Calculated properties

formula; symmetry; system; theory; remark; result
CsNa2P; R-3m; with the lattice vectors of CsNa2As; DFT (PBEsol); -; "Voigt–Reuss–Hill shear modulus 8.44 GPa; Hill Young's modulus EH 20.29 GPa; elastic stiffness c11 40.78 GPa; elastic stiffness c12 9.46 GPa; elastic stiffness c13 0.07 GPa"
Fe6AlSi; R-3m; -; PET-OMat-S (machine-learned potential); -; "Voigt–Reuss–Hill shear modulus 75.09 GPa; Hill Young's modulus EH 195.8 GPa; elastic stiffness c11 312.6 GPa; elastic stiffness c12 109.2 GPa; elastic stiffness c13 73.37 GPa; elastic stiffness c33 357.3 GPa"
Ru4ZnGa5; P4/mmm; -; DFT (PBEsol); doubtful; "Voigt–Reuss–Hill shear modulus 77.60 GPa; Hill Young's modulus EH 204.3 GPa; elastic stiffness c44 75.72 GPa; Voigt-Reuss-Hill Poisson ratio ν_VRH 0.316; polycrystalline longitudinal sound velocity 5.380 km/s; S-wave velocity of the polycrystalline material 2.788 km/s"
Pd6Ni; C2/m; -; MACE-MPA-0 (machine-learned potential); -; "Voigt–Reuss–Hill shear modulus 50.26 GPa; Hill Young's modulus EH 135.8 GPa; Voigt-Reuss-Hill Poisson ratio ν_VRH 0.351; polycrystalline longitudinal sound velocity 4.437 km/s; S-wave velocity of the polycrystalline material 2.126 km/s; Debye temperature from elastic constants 289.4 K"